DFT results

When a Ga-for-Si substitution (GaSi) in Be2SiGeAs4 [I-4, No. 82] (site fraction 1/5) is calculated with DFT-PBE, the lattice constant a is 5.416 Å, the lattice constant c is 10.86 Å, the mean distance from the doped site to its 4 nearest neighbours is 2.459 Å and the change in volume per atom is 0.363 %.
We ran DFT-r2SCAN on a (001)-oriented slab of tungsten silicide (WSi2) (roughly 12 angstroms thick) and found that its density of states within about 0.2 eV of the Fermi level is 0.374 states/eV per atom.
We ran DFT-r2SCAN on a (110)-oriented surface of half-Heusler TiNiSi (9.9 Å thick layer) (remark: doubtful: it includes the strain energy of another functional's geometry) and found that its surface energy is 2.56 J/m2.
We ran r²SCAN+D3(BJ) on a (11-20)-oriented surface of WZ AlAs (8.0 Å thick layer) and found that its ionization energy is 5.81 eV. Experiment gives AlAs (F-43m) an ionisation energy of 6 eV.
When Ti2CSi [Pmn21, No. 31] is calculated with PET-OMat-S (machine-learned potential), the volume is 12.3 Å³/atom.
We ran DFT-PBEsol on a neutral O interstitial defect (O_{i}) in cobalt nickel silicide (Co3NiSi8) [Cmmm, No. 65] (24-atom simulation cell) and found that its largest shift of a host atom is 0.421 Å.
When a neutral Sb vacancy defect (VSb) in SbAs4 [C2/m, No. 12] (30-atom simulation cell) is calculated with DFT-PBEsol, the density of states within about 0.4 eV of the Fermi level is 0.245 states/eV per atom.
When a Sn-for-Al substitution (SnAl) (site 1 of 2) in gallium aluminum antimonide (GaAl2Sb3) [P3m1, No. 156] (site fraction 1/8) is calculated with DFT-PBE, the substitution energy is 0.83 eV.
We ran DFT-PBEsol on magnesium zinc aluminum oxide (MgZnAl4O8) [F-43m, No. 216] and found that its calculated widest gap near the Fermi level is 4.418 eV and its calculated gap between filled and empty levels is 4.418 eV.
We ran PET-OMat-S (machine-learned potential) on yttrium indium nitride (YIn3N4) [Cmmm, No. 65] and found that its formation energy is -0.26 eV/atom.
When ZrSiC2 [R3m, No. 160] is calculated with DFT (LDA) (remark: doubtful), the mean electronic relative permittivity is 14.76 and the long-wavelength refractive index (mean over directions) is 3.842.
When niobium vanadium tin oxide (NbVSn2O8) [Immm, No. 71] is calculated with DFT-r2SCAN, the largest spin moment on one atom is 1.827 μB.
When a neutral Ru vacancy defect (VRu) in intermetallic RuAl2 [I4/mmm, No. 139] (27-atom host supercell, Al-rich regime) is calculated with DFT-PBE (remark: doubtful), the formation energy is 0.86 eV.
We ran DFT-PBEsol on a neutral In antisite on the P site (InP) (next to 3 Ga and 1 In) in ordered In0.5Ga0.5P [P3m1, No. 156] (vs. pure elements, 36 atoms/cell) (remark: doubtful) and found that its formation energy is 2.43 eV.
When a Zn-for-Ga substitution (ZnGa) (3-fold site) in Ga3Al3N3As2P [P31m, No. 157] (site fraction 1/9) is calculated with DFT-r2SCAN, the lattice constant a is 6.132 Å, the lattice constant c is 5.935 Å, the mean distance from the doped site to its 3 nearest neighbours is 2.250 Å and the change in volume per atom is -0.533 %.
When Pd8Sn3PbGe4 [Cm] is calculated with DFT (LDA), the calculated band gap is 0.00 eV.